{"compound": "TiBrI2", "space_group": "Ama2, no. 40", "system": "+3% uniaxial deformation along [010]", "method": "r²SCAN", "density of states within about 0.2 eV of the Fermi level [states/eV per atom]": 1.246, "spin polarisation near the Fermi level [%]": 84.47, "largest spin moment on one atom [μB]": 0.467}